Crystal & Symmetry & Functional & Result \\
\hline
RhSbO$_4$ & I4$_1$md & HSE06 & computed smallest valence-to-conduction band separation at the same k-point 2.18 eV \\
KMnCrCl$_6$ & P312 & PBE & maximum local magnetic moment 4.35 Bohr magnetons; μ_0M_s 0.09 T; E(lowest non-FM order) − E(FM) -3.9 meV per magnetic atom \\
La$_2$MnO$_2$Se$_2$ & Ibam & r2SCAN & formation energy from the elements -2.72 eV atom⁻¹ \\
thulium nickel boride (TmNi4B4) & P42/n & PBE & modulus of rigidity 73 GPa; modulus of elasticity 196 GPa \\